First-principles data

Ca2SnO4 [Pbam], (100) surface, 5.7 Å film
functional: rigid-ion Morse (force field)
surface energy γ: 1.72 J/m^2

Pd3NbMg2 [P4/mmm]
functional: PET-MAD-S 1.6 (machine-learned potential)
Hill-averaged shear modulus GH: 44.97 GPa
Young's modulus (Voigt–Reuss–Hill average): 118.8 GPa
second-order elastic constant C11: 161.8 GPa
second-order elastic constant C12: 70.29 GPa
second-order elastic constant C13: 97.66 GPa
second-order elastic constant C33: 136.1 GPa

IrFeHf2 [P4/mmm], point defect Ru_{Fe}, 1-in-8 replacement
functional: DFT (r2SCAN)
electronic density of states near the Fermi level (within about 0.4 eV): 0.543 states/eV per atom
degree of spin polarisation around EF: 18.67 %
net μ_spin per cell: 6.577 μ_B
highest spin moment of any atom: 1.762 μ_B

GaNbO4 [Pnc2], (010) surface, 7.0 Å film
functional: DFT-PBEsol
VBM depth below vacuum: 8.80 eV